We ran TASK on r2SCAN geometries on the antiphase boundary on (110) in GaAs [F-43m] (after sliding sideways from the ideal structure, repeated every 30 Å) (remark: not checked against measurements) and found that its calculated bandgap narrowing is 0.435 eV, its valence band edge shift with respect to the perfect crystal is 0.366 eV and its conduction band minimum relative to that of the pristine bulk is -0.070 eV.

We ran TASK on r2SCAN geometries on the (111) CTB in C [Fd$\bar{3}$m, No. 227] (biaxially stretched by 2% in the plane, recurring with a period of 35 Å) (remark: not checked against measurements; a shift away from the gap comes only from the repetition) and found that its calculated bandgap narrowing is -0.028 eV, its valence band edge shift with respect to the perfect crystal is 0.016 eV and its conduction band minimum relative to that of the pristine bulk is 0.044 eV.

We ran TASK on r2SCAN geometries on the (110) APB in InP [F$\bar{4}$3m, No. 216] (after lateral rigid-body translation from the ideal structure, 2% in-plane biaxial tensile strain, fault spacing 29 Å) (remark: not checked against measurements; a shift away from the gap comes only from the repetition) and found that its calculated bandgap narrowing is 0.430 eV, its valence band edge shift with respect to the perfect crystal is 0.434 eV and its conduction band minimum relative to that of the pristine bulk is 0.004 eV.

We ran TASK on r2SCAN geometries on the extrinsic stacking fault on (111) in ZnS [F-43m] (repeated every 50 Å) (remark: not checked against measurements; a shift away from the gap comes only from the repetition) and found that its calculated bandgap narrowing is -0.008 eV, its valence band edge shift with respect to the perfect crystal is 0.004 eV and its conduction band minimum relative to that of the pristine bulk is 0.013 eV.

We ran TASK on r2SCAN geometries on the (111) CTB in BN [F$\bar{4}$3m, No. 216] (periodic rotation twins 36 Å apart, stretched equally by 2% along both in-plane directions) (remark: not checked against measurements; a shift away from the gap comes only from the repetition) and found that its calculated bandgap narrowing is -0.063 eV, its valence band edge shift with respect to the perfect crystal is -0.006 eV and its conduction band minimum relative to that of the pristine bulk is 0.057 eV.

When the prismatic stacking fault (PSF) on the (11$\bar{2}$0) plane of InAs [P6$_3$mc, No. 186] (displacement vector 1/2[1$\bar{1}$01], one fault every 30 Å) is calculated with TASK on r2SCAN geometries (remark: not checked against measurements; a shift away from the gap comes only from the repetition), the calculated bandgap narrowing is 0.038 eV, the valence band edge shift with respect to the perfect crystal is 0.055 eV and the conduction band minimum relative to that of the pristine bulk is 0.017 eV.

We ran r2SCAN meta-GGA on the (111) extrinsic stacking fault in AlN [F$\bar{4}$3m, No. 216] (periodic images 48 Å apart) (remark: not checked against measurements) and found that its calculated bandgap narrowing is 0.134 eV, its valence band edge shift with respect to the perfect crystal is 0.128 eV and its conduction band minimum relative to that of the pristine bulk is -0.007 eV.

We ran TASK on r2SCAN geometries on the intrinsic stacking fault on (111) in GaSb [F-43m] (repeated every 50 Å) (remark: not checked against measurements; a shift away from the gap comes only from the repetition) and found that its calculated bandgap narrowing is 0.010 eV, its valence band edge shift with respect to the perfect crystal is 0.021 eV and its conduction band minimum relative to that of the pristine bulk is 0.010 eV.

We ran TASK on r2SCAN geometries on the hexagonal stacking inclusion, four layers thick, on (111) in CdSe [F$\bar{4}$3m, No. 216] (both interfaces combined, period 57 Å) (remark: not checked against measurements; a shift away from the gap comes only from the repetition) and found that its calculated bandgap narrowing is 0.004 eV, its valence band edge shift with respect to the perfect crystal is 0.018 eV and its conduction band minimum relative to that of the pristine bulk is 0.014 eV.

When the inversion domain boundary of the type IDB* on (11-20) in BeO [P63mc] (repeated every 30 Å) is calculated with TASK on r2SCAN geometries (remark: not checked against measurements; a shift away from the gap comes only from the repetition), the calculated bandgap narrowing is 0.057 eV, the valence band edge shift with respect to the perfect crystal is 0.058 eV and the conduction band minimum relative to that of the pristine bulk is 0.001 eV.

When the intrinsic SF on (111) in BAs [F$\bar{4}$3m, No. 216] (3% compressive strain normal to the plane, including the work done against the constant normal stress, periodic repeat of 46 Å) is calculated with TASK on r2SCAN geometries (remark: not checked against measurements; a shift away from the gap comes only from the repetition), the calculated bandgap narrowing is -0.037 eV, the valence band edge shift with respect to the perfect crystal is -0.022 eV and the conduction band minimum relative to that of the pristine bulk is 0.015 eV.

When the intrinsic SF on (111) in AlP [F$\bar{4}$3m, No. 216] (periodic images 44 Å apart) is calculated with TASK on r2SCAN geometries (remark: not checked against measurements; a shift away from the gap comes only from the repetition), the calculated bandgap narrowing is -0.018 eV, the valence band edge shift with respect to the perfect crystal is 0.024 eV and the conduction band minimum relative to that of the pristine bulk is 0.042 eV.